Simulation summary

According to SevenNet-l3i5 (machine-learned potential), CrK<sub>3</sub>F<sub>7</sub> in P4/mbm, no. 127 (-1.5% axial strain in the [100] direction) has a strain energy of -0.105 meV atom⁻¹ and a σ<sub>uniaxial</sub> (tensile > 0) of -0.565 GPa.
According to DFT-LDA, AlIn<sub>4</sub>P<sub>2</sub>Sb<sub>3</sub> in R3m, no. 160 ((0001) biaxial strain, ε = +1.5%) has a strain energy of 4.348 meV atom⁻¹ and a mean in-plane stress σ<sub>∥</sub> (positive = tensile) of 1.568 GPa.
According to CHGNet 0.3.0 (machine-learned potential), zeta-niobium pentoxide (+2% strain along the [010] axis, no transverse cell relaxation) has a strain energy of 2.225 meV atom⁻¹ and a σ<sub>uniaxial</sub> (tensile > 0) of 2.761 GPa.
According to GGA-PBE, ordered Ge<sub>0.4</sub>Si<sub>0.6</sub> in R3m, no. 160 ((0001) biaxial strain, ε = -1.2%) has a strain energy of 3.706 meV atom⁻¹ and a mean in-plane stress σ<sub>∥</sub> (positive = tensile) of -2.360 GPa.
According to r²SCAN, Pb<sub>2</sub>ZrTiO<sub>6</sub> (PZT 50/50) in I4mm, no. 107 ((001) biaxial strain, ε = -1.6%) has a strain energy of 4.311 meV atom⁻¹.
At the PBE+D3(BJ) level, BiSbSeTe<sub>2</sub> in R3m, no. 160 ((0001) biaxial strain, ε = +3.6%) shows a strain energy of 16.81 meV atom⁻¹ and a mean in-plane stress σ<sub>∥</sub> (positive = tensile) of 2.355 GPa.
According to GGA-PBE, SnScSe<sub>2</sub>I in I-4m2, no. 119 (+3% axial strain in the [001] direction) has a strain energy of 5.048 meV atom⁻¹ and a σ<sub>uniaxial</sub> (tensile > 0) of 1.614 GPa.
At the PET-MAD-S 1.6 (machine-learned potential) level, PbZrO<sub>3</sub> (lead zirconate) in Amm2, no. 38 ((001) biaxial strain, ε = +1.2%) shows a strain energy of 3.517 meV atom⁻¹ and a mean in-plane stress σ<sub>∥</sub> (positive = tensile) of 3.166 GPa.
At the EAM (force field) level, hcp ruthenium in P6<sub>3</sub>/mmc, no. 194 ((0001) biaxial strain, ε = +2%) shows a strain energy of 8.876 meV atom⁻¹ and a mean in-plane stress σ<sub>∥</sub> (positive = tensile) of 6.110 GPa.
At the PET-OMat-S+D3(BJ) (machine-learned potential) level, In5Sb4Bi in R3m (+0.8% biaxial strain in the (0001) plane) shows a strain energy of 1.218 meV atom⁻¹ and a mean in-plane stress σ<sub>∥</sub> (positive = tensile) of 0.669 GPa.
According to GGA-PBEsol, In<sub>2</sub>Ga<sub>2</sub>AsSb<sub>3</sub> in Pm, no. 6 ((100) biaxial strain, ε = -3%) has a strain energy of 19.86 meV atom⁻¹ and a mean in-plane stress σ<sub>∥</sub> (positive = tensile) of -3.480 GPa.
According to GGA-PBEsol, a 2D form of ordered Mo<sub>0.25</sub>W<sub>0.75</sub>Se<sub>2</sub> (both in-plane lattice constants changed by +1%) has a strain energy of 2.675 meV atom⁻¹ and a mean in-plane 2D stress (positive = tensile) of 1.436 N/m.
At the GGA-PBE level, ordered W<sub>0.5</sub>Mo<sub>0.5</sub>N in P-3m1, no. 164 ((0001) biaxial strain, ε = +3%) (remark: doubtful) shows a strain energy of 34.65 meV atom⁻¹.
According to GGA-PBE, Zn<sub>2</sub>CdS<sub>3</sub> in P3m1, no. 156 ((0001) biaxial strain, ε = +1.2%) has a strain energy of 2.013 meV atom⁻¹ and a mean in-plane stress σ<sub>∥</sub> (positive = tensile) of 1.359 GPa.
According to Tersoff (force field), Ge2Si in P3m1 (+0.75% uniaxial strain along [11-20]) has a strain energy of 0.550 meV atom⁻¹ and a σ<sub>uniaxial</sub> (tensile > 0) of 1.083 GPa.
According to PET-OMat-S (machine-learned potential), a sheet of WMoS2Te2 (+2% biaxial strain in its plane) has a strain energy of 9.322 meV atom⁻¹ and a mean in-plane 2D stress (positive = tensile) of 2.162 N/m.
At the Tersoff (force field) level, Ge3Si in C2/m (-1.6% biaxial strain in the (100) plane) shows a strain energy of 6.951 meV atom⁻¹ and a mean in-plane stress σ<sub>∥</sub> (positive = tensile) of -3.244 GPa.
According to PET-OMat-S (machine-learned potential), CuAu<sub>2</sub>Pd<sub>2</sub>Co in Pm, no. 6 ((001) biaxial strain, ε = -2%) has a strain energy of 9.749 meV atom⁻¹ and a mean in-plane stress σ<sub>∥</sub> (positive = tensile) of -5.491 GPa.
At the PET-OMat-S (machine-learned potential) level, Ni<sub>2</sub>CoMn in Pmmm, no. 47 (-1.6% axial strain in the [100] direction) shows a strain energy of 1.547 meV atom⁻¹ and a σ<sub>uniaxial</sub> (tensile > 0) of -2.822 GPa.
According to GGA-PBE, paraelectric lithium niobate in R-3c, no. 167 ((11-20) biaxial strain, ε = -2%) has a strain energy of 9.314 meV atom⁻¹ and a mean in-plane stress σ<sub>∥</sub> (positive = tensile) of -6.683 GPa.
At the GGA-PBEsol level, MgSnO<sub>3</sub> (magnesium metastannate) in R32, no. 155 (+2.4% axial strain in the [11-20] direction) shows a strain energy of 4.060 meV atom⁻¹ and a σ<sub>uniaxial</sub> (tensile > 0) of 5.038 GPa.
At the PET-MAD-S 1.6 (machine-learned potential) level, a 2D form of ordered Hf<sub>0.5</sub>Ti<sub>0.5</sub>S<sub>3</sub> (both in-plane lattice constants changed by -2%) shows a strain energy of 7.179 meV atom⁻¹ and a mean in-plane 2D stress (positive = tensile) of -2.692 N/m.
At the PET-OMAD-S (machine-learned potential) level, GaInY<sub>2</sub>O<sub>6</sub> in P-6m2, no. 187 ((0001) biaxial strain, ε = +2%) shows a strain energy of 6.751 meV atom⁻¹ and a mean in-plane stress σ<sub>∥</sub> (positive = tensile) of 3.942 GPa.
At the PET-OMat-S (machine-learned potential) level, AlB5P6 in Cm (+1.6% uniaxial strain along [100], other dimensions held) shows a strain energy of 2.871 meV atom⁻¹ and a σ<sub>uniaxial</sub> (tensile > 0) of 4.365 GPa.